Calculated properties

Q: What does PBEsol on HSE06 geometries give for the Na–Na complex (Na_Zn–Na_Zn) in ZnO (charge -1, spin 1/2, about Cs symmetry, nucleus: Zn with 4 O at 1.93 to 2.00 Å, 4.59 Å from the atom with the most spin, mean of 2 alike) (remark: another electronic state than HSE06's)?
A: The quadrupole coupling eQVzz/h of ⁶⁷Zn is -8.13 MHz and the net spin on the atom (in its Voronoi cell) is 0.005 electrons.

Q: What does r2SCAN on HSE06 geometries give for the Zn–B complex (Zn_Ga–B_Ga) in GaN (charge 0, spin 1/2, about C1 symmetry, nucleus: Zn with 4 N at 2.01 to 2.14 Å, part of the defect, 3.83 Å from the atom with the most spin)?
A: The quadrupole coupling eQVzz/h of ⁶⁷Zn is 12.1 MHz and the net spin on the atom (in its Voronoi cell) is 0.000 electrons.

Q: What does DFT-HSE06 give for Zn on Y's site in cubic Y2O3 in Ia-3 (charge +2, spin 3/2, on the Y site with 6 O at a mean 2.28 Å, about C3 symmetry, nucleus: Zn with 3 O at 1.94 Å, part of the defect, 2.91 Å from the atom with the most spin) (remark: a lower, rearranged state exists; the ground state is unsure)?
A: The quadrupole coupling eQVzz/h of ⁶⁷Zn is 60.2 MHz, the field-gradient asymmetry η is 0.00, the net spin on the atom (in its Voronoi cell) is -0.005 electrons, the net s spin on the atom (in its PAW sphere) is -0.004 electrons, the net p spin on the atom (in its PAW sphere) is -0.005 electrons and the net d spin on the atom (in its PAW sphere) is 0.007 electrons.